Computed values

| formula | case | functional | remark | result |
|---|---|---|---|---|
| a single Cr adatom at an A step (with a square microfacet) of Ag(111) | - | DFT-PBEsol | the same calculation in r2SCAN+rVV10 missed its lab check on barriers | upper-terrace surface diffusion activation energy, hop mechanism 0.056 eV; diffusion barrier for hopping along the lower step edge 0.313 eV; energy barrier for an adatom at the upper step edge to hop down to the lower terrace 0.530 eV; ESB for a descending hop (descent transition state relative to terrace transition state) 0.503 eV; descent saddle-point energy for the exchange mechanism, relative to the upper-edge adsorption site 0.332 eV; additional step-edge barrier for exchange descent, taken as descent saddle energy minus terrace saddle energy 0.305 eV |
| single Cl-for-O substitution in an amorphous oxide with cation composition In:Ga:Zn = 1:4:1 | site mean | DD-PBE0 + transition-state theory with r2SCAN prefactors | a learned potential made the glass; not checked against measurements; a lower hop is often missed; one hop doesn't show how mobile it is | log₁₀(k/s⁻¹) for the lowest-barrier Cl hop to another site, q = +1, 100 °C -11.4; log₁₀(k/s⁻¹) for the lowest-barrier Cl hop to another site, q = +1, 250 °C -4.4; log₁₀(k/s⁻¹) for the lowest-barrier Cl hop to another site, q = +1, 400 °C -0.5 |